When LaCN2 (R-3m) is calculated with r2SCAN+rVV10, the density is 4.57 g/cm³, the energy above competing phases is 257 meV/atom, the cohesive energy is 6.18 eV/atom and the states at Fermi level is 0.46 per eV per atom.
We ran r2SCAN+rVV10 on triclinic BeSbF₅ (P1) and found that its density is 3.85 g/cm³, its energy above competing phases is 23 meV/atom and its cohesive energy is 4.51 eV/atom.
When tetragonal NaSi₂BO₆ (I-4) is calculated with DFT (r2SCAN), the density is 2.58 g/cm³, the energy above competing phases is 66 meV/atom and the cohesive energy is 6.11 eV/atom.
When tetragonal Tc₂SrO₈ (I-4) is calculated with DFT-PBE, the density is 3.59 g/cm³, the energy above competing phases is -247 meV/atom and the cohesive energy is 5.53 eV/atom.
When layered MnLi₂O₃ (C2/m) is calculated with DFT (r2SCAN), the density is 3.95 g/cm³, the energy above competing phases is -83 meV/atom and the cohesive energy is 4.74 eV/atom. Experimentally, it has a density of 3.9 g/cm³ (monoclinic).
When Ag2PbP2 (Cmcm) is calculated with r2SCAN+rVV10, the density is 7.55 g/cm³, the energy above competing phases is 101 meV/atom, the cohesive energy is 3.24 eV/atom and the states at Fermi level is 0.40 per eV per atom.
We ran DFT (r2SCAN) on double perovskite ReSr₂LiO₆ (I4/m) and found that its density is 6.33 g/cm³ and its cohesive energy is 5.55 eV/atom.
When triclinic TiBeNaCl₇ (P-1) (NM calculation) is calculated with r2SCAN+U, the density is 1.86 g/cm³.
We ran DFT (r2SCAN) on C15 V₂Hf and found that its density is 9.34 g/cm³ and its cohesive energy is 5.20 eV/atom. Experiment gives V2Hf (Fd-3m) a density of 9.3 g/cm³ (Laves C15).
We ran DFT (r2SCAN) on hexagonal Fe₃Re₂Nb₂ (P6/mmm) and found that its density is 12.11 g/cm³, its cohesive energy is 6.07 eV/atom and its states at Fermi level is 0.585 per eV per atom.
When Re5OsC2 (P-6m2) is calculated with DFT (r2SCAN), the density is 19.41 g/cm³, the cohesive energy is 7.69 eV/atom and the states at Fermi level is 0.38 per eV per atom.
When Rb2Tl8S5 (P1) is calculated with DFT-PBEsol, the density is 7.33 g/cm³.
We ran DFT (r2SCAN) on Tc (Im-3m) and found that its density is 11.30 g/cm³, its cohesive energy is 6.03 eV/atom and its states at Fermi level is 1.326 per eV per atom. In experiments on Tc (hex, P63/mmc), the density is 11.5 g/cm³. In experiments on Tc (hexagonal, P63/mmc), the cohesive energy is 6.85 eV per atom.
When hexagonal Al₃Ta₅B (P6₃/mcm) is calculated with DFT (r2SCAN), the density is 11.80 g/cm³, the energy above competing phases is -4 meV/atom, the cohesive energy is 6.75 eV/atom and the states at Fermi level is 0.24 per eV per atom.
We ran DFT (r2SCAN) on rhombohedral OsMnF₆ (R-3) and found that its density is 5.57 g/cm³ and its cohesive energy is 4.34 eV/atom.
When orthorhombic Co₃Ta₂Si₄ (Cmce) is calculated with DFT (r2SCAN), the density is 9.74 g/cm³, the energy above competing phases is 43 meV/atom, the cohesive energy is 5.96 eV/atom and the states at Fermi level is 0.42 per eV per atom.
When monoclinic WPb₂O₅ (C2/m) is calculated with r2SCAN+U, the density is 7.98 g/cm³ and the energy above competing phases is 7 meV/atom.
We ran r2SCAN+U on monoclinic FeF₃ (iron(III) fluoride) (C2) and found that its density is 3.32 g/cm³. Experimentally, FeF3 (D0_12, R-3c) has a density of 3.52 g/cm³.
We ran DFT (r2SCAN) on hexagonal magnesium boron nitride and found that its density is 2.41 g/cm³, its energy above competing phases is 16 meV/atom and its cohesive energy is 4.71 eV/atom. In experiments on it, the density is 2.39 g/cm³ (hexagonal, Mg3BN3(I), low-pressure phase).
When tetragonal Cu₂SrO₂ (I4₁/amd) is calculated with DFT (r2SCAN), the density is 5.61 g/cm³, the energy above competing phases is 29 meV/atom and the cohesive energy is 4.58 eV/atom. In the lab, it shows a density of 5.51 g/cm³ (single crystal, direct density measurement).
We ran DFT (r2SCAN) on Fe2Se3 (Imm2) and found that its density is 4.74 g/cm³ and its cohesive energy is 3.69 eV/atom.
We ran DFT-PBEsol on monoclinic SnNa₂S₃ (Cc) and found that its density is 2.98 g/cm³. As measured, SnNa2S3 (α (low-temperature), monoclinic, C2/c) has a density of 3.43 g/cm³ (calculated from X-ray cell).
When LaMn3Ti4O12 (Im-3) is calculated with DFT (r2SCAN), the density is 5.27 g/cm³, the energy above competing phases is 30 meV/atom and the cohesive energy is 6.31 eV/atom.
We ran r2SCAN+rVV10 on monoclinic YO₂H₂F (P2₁/m) and found that its density is 4.17 g/cm³, its energy above competing phases is -14 meV/atom and its cohesive energy is 5.30 eV/atom.
We ran r2SCAN+U on MnV3O4 (I4/mmm) and found that its density is 5.51 g/cm³ and its energy above competing phases is 36 meV/atom.
We ran DFT (r2SCAN) on orthorhombic LiB₃O₅ (lithium triborate) (Cmc2₁) and found that its density is 3.01 g/cm³, its energy above competing phases is 111 meV/atom and its cohesive energy is 6.29 eV/atom. Measurements on LiB3O5 (Pna21) find a density of 2.4 g/cm³ (single crystal).
When orthorhombic Mo₃Ba₆O₁₁ (Immm) is calculated with r2SCAN+U, the density is 6.42 g/cm³, the energy above competing phases is 36 meV/atom and the states at Fermi level is 0.09 per eV per atom.
We ran DFT (r2SCAN) on trigonal Al₃CuNi (P3m1) and found that its density is 4.82 g/cm³, its energy above competing phases is -10 meV/atom, its cohesive energy is 4.32 eV/atom and its states at Fermi level is 0.19 per eV per atom.
We ran DFT-PBE on tetragonal NiMnAs (P4/nmm) and found that its density is 7.69 g/cm³, its cohesive energy is 4.12 eV/atom and its states at Fermi level is 0.63 per eV per atom.
When cubic ordered CsIn₀.₅Ga₀.₅Br₃ (Fm-3m) is calculated with r2SCAN+rVV10, the density is 4.50 g/cm³, the energy above competing phases is 70 meV/atom and the cohesive energy is 2.97 eV/atom.
We ran DFT-PBE on cubic Ni₄MgY (F-43m) and found that its density is 6.71 g/cm³, its energy above competing phases is -54 meV/atom, its cohesive energy is 4.51 eV/atom and its states at Fermi level is 0.80 per eV per atom.
We ran DFT (r2SCAN) on matlockite lead chlorofluoride and found that its density is 7.09 g/cm³, its energy above competing phases is -42 meV/atom and its cohesive energy is 3.70 eV/atom. Experimentally, PbClF (P4/nmm) has a density of 7.12 g/cm³ (matlockite, specific gravity).